First-principles data

With vdW-DF-cx, we obtain for ScSF [P4/nmm] an atomic volume of 13.5 Å³/atom.

Calculations on CsCd2BO3BrCl [R3] with MACE-MPA-0 (machine-learned potential) yield an atomic volume of 28.9 Å³/atom.

Calculations on TaPt8 [I4/mmm] (ε_[100] = +0.8%, uniaxial) with r2SCAN meta-GGA yield an atomic volume of 15.4 Å³/atom.

With PET-OMat-S (machine-learned potential), we obtain for Hf6CdAg5 [Cmm2] an atomic volume of 19.9 Å³/atom.